1. ordered W0.4Mo0.6N (P-6m2), under biaxial strain of +1.6% in the (0001) plane, other dimensions fixed: PET-MAD-S 1.6 (machine-learned potential) energy relative to the unstrained cell 10.04 meV/atom, mean in-plane stress, positive in tension 9.687 GPa
2. hexagonal rubidium antimonide (P6_3/mmc), uniaxial strain ε = -3% along [1-100]: DFT (PBEsol) energy relative to the unstrained cell 2.289 meV/atom, uniaxial stress, positive in tension -0.525 GPa
3. GaAlSb2 (R3m), +1.5% biaxial strain in the (0001) plane, other dimensions held: DFT (PBE) energy relative to the unstrained cell 4.520 meV/atom, mean in-plane stress, positive in tension 1.608 GPa
4. ordered MoS0.5Se1.5 (P2/m), strained +1.5% in shear between [010] and [001]: MACE-MPA-0+D3(BJ) (machine-learned potential) energy relative to the unstrained cell 0.158 meV/atom, shear stress 0.170 GPa
5. AuAg2In3 intermetallic (Amm2), uniaxial strain ε = -1% along [100]: SevenNet-0 (machine-learned potential) energy relative to the unstrained cell 0.288 meV/atom, uniaxial stress, positive in tension -0.428 GPa
6. NaZnAs (P4/nmm), +2.25% biaxial strain in the (001) plane: DFT (r2SCAN) energy relative to the unstrained cell 5.905 meV/atom, mean in-plane stress, positive in tension 2.119 GPa
7. BiSbSTe2 (Cm), under biaxial strain of +1.6% in the (100) plane, other dimensions fixed: PET-OMat-S+D3(BJ) (machine-learned potential) energy relative to the unstrained cell 4.160 meV/atom, mean in-plane stress, positive in tension 1.340 GPa
8. orthorhombic barium titanate, (010) biaxial strain, ε = -4.5%: rigid-ion Morse (force field) (remark: doubtful) energy relative to the unstrained cell 61.89 meV/atom, mean in-plane stress, positive in tension -18.39 GPa
9. ZnTe (F-43m), +2.4% biaxial strain in the (001) plane, other dimensions held: BLYP+D3 energy relative to the unstrained cell 10.42 meV/atom, mean in-plane stress, positive in tension 2.214 GPa
10. ordered Ga1.5Al0.5O3 (Cm), (010) biaxial strain, ε = -0.5%: MACE-MPA-0+D3(BJ) (machine-learned potential) energy relative to the unstrained cell 0.584 meV/atom, mean in-plane stress, positive in tension -1.827 GPa
11. cubic barium zirconate (Pm-3m), uniaxial strain ε = -1.6% along [110]: DFT (r2SCAN) energy relative to the unstrained cell 3.212 meV/atom, uniaxial stress, positive in tension -3.996 GPa
12. GdTaO4 (P2/c), +4.5% biaxial strain in the (100) plane, other dimensions held: SevenNet-l3i5 (machine-learned potential) energy relative to the unstrained cell 40.40 meV/atom, mean in-plane stress, positive in tension 9.661 GPa
13. Sn3SiO8 (R-3), +3% uniaxial strain along [11-20]: DFT (r2SCAN) energy relative to the unstrained cell 9.076 meV/atom, uniaxial stress, positive in tension 9.682 GPa
14. ordered Sc0.6In0.2Al0.2N (R3m), under biaxial strain of +3% in the (0001) plane, other dimensions fixed: DFT (PBEsol) (remark: doubtful) energy relative to the unstrained cell 30.08 meV/atom
15. H2MnO2, two-dimensional (2D) nanosheet, under an in-plane biaxial strain of -1%: MACE-MPA-0 (machine-learned potential) energy relative to the unstrained cell 1.166 meV/atom, mean in-plane stress, positive in tension -0.962 N/m
16. MnFe2Ni9 intermetallic (P4/mmm), (110) biaxial strain, ε = -1.5%: MEAM (force field) energy relative to the unstrained cell 5.468 meV/atom, mean in-plane stress, positive in tension -5.263 GPa
17. ordered W0.5Mo0.5Se2 (P-6m2), under biaxial strain of +3% in the (0001) plane, other dimensions fixed: PET-MAD-S 1.6+D3(BJ) (machine-learned potential) energy relative to the unstrained cell 23.02 meV/atom, mean in-plane stress, positive in tension 5.665 GPa
18. scandium indium aluminum nitride Sc3InAl2N6 (Cm), (001) biaxial strain, ε = +0.75%: DFT (PBEsol) energy relative to the unstrained cell 1.830 meV/atom, mean in-plane stress, positive in tension 3.700 GPa
19. ordered Ba0.5Sr0.5ZrO3 (P4/mmm), under biaxial strain of +1.5% in the (001) plane, other dimensions fixed: PET-MAD-S 1.6 (machine-learned potential) energy relative to the unstrained cell 7.659 meV/atom, mean in-plane stress, positive in tension 5.395 GPa
20. Ge7Si5 (P3m1), (10-10) biaxial strain, ε = +3%: PET-OMAD-S (machine-learned potential) energy relative to the unstrained cell 18.27 meV/atom, mean in-plane stress, positive in tension 4.348 GPa
21. ordered Sn0.0625Ge0.1875Si0.75 (R3m), (0001) biaxial strain, ε = +0.75%: PET-MAD-S 1.6 (machine-learned potential) energy relative to the unstrained cell 1.330 meV/atom, mean in-plane stress, positive in tension 1.312 GPa
22. GeSiO4 (Cmmm), +1% biaxial strain in the (001) plane: SevenNet-l3i5+D3(BJ) (machine-learned potential) energy relative to the unstrained cell 2.360 meV/atom, mean in-plane stress, positive in tension 4.287 GPa
23. scotlandite (lead sulfite), +2% [001] uniaxial strain, lateral dimensions fixed: DFT (PBEsol) energy relative to the unstrained cell 1.235 meV/atom, uniaxial stress, positive in tension 1.513 GPa
24. ordered ZnSi0.5Ge0.5N2 (Pc), under biaxial strain of +2% in the (001) plane, other dimensions fixed: MACE-MPA-0 (machine-learned potential) energy relative to the unstrained cell 11.48 meV/atom, mean in-plane stress, positive in tension 7.877 GPa